Simulation summary

Formula & Space group & System & measured & Functional & Result \\
\hline
FeScRuO5 & P21/c & - & - & r2SCAN+U & computed band gap 0.22 eV \\
defect stannite ZnIn2Se4 & I-42m & - & - & r2SCAN+rVV10 & net magnetic moment 0.00 μB/atom \\
polar orthorhombic ZrO2 & - & - & ZrO2 (monoclinic, P21/c): shear modulus 96 GPa (polycrystal, 298 K); ZrO2 (phase not stated): Young's modulus 205 GPa (298 K, typical structural ceramic) & DFT (r2SCAN) & shear modulus 107 GPa; Young's modulus 273 GPa \\
MoFe & R-3m & double counting: fixed, bands: r2scan, kelvin: 600 & - & r2SCAN+DMFT at 600 K with a fixed double counting & magnetic ions' share of the states at the poorer edge of the gap by DMFT, taken as 0 if there is no gap or a wide band sets it 0.00 % \\
orthorhombic Bi2SiO5(310) surface & Cmc21 & - & - & DFT (r2SCAN) & surface energy 0.68 J/m2 \\
Ta2Mn3Co(01-15) surface & R-3m & - & - & DFT (r2SCAN) & surface energy 2.76 J/m2 \\
Sc3TiMnP5 & P3m1 & - & - & r2SCAN+rVV10 & formation energy -1.37 eV/atom \\
TiMo2N4 & Pnnm & - & - & r2SCAN, harmonic & lowest optical phonon at Γ (negative if imaginary) by r2SCAN 117 cm⁻¹; highest phonon at Γ without the LO shift by r2SCAN 800 cm⁻¹; lowest phonon among the waves that double the cell (negative if imaginary) by r2SCAN 74 cm⁻¹; most imaginary phonon (negative, or 0 if there is none) by r2SCAN 0 cm⁻¹; top of the phonon spectrum by r2SCAN 800 cm⁻¹; mean phonon frequency by r2SCAN 453 cm⁻¹ \\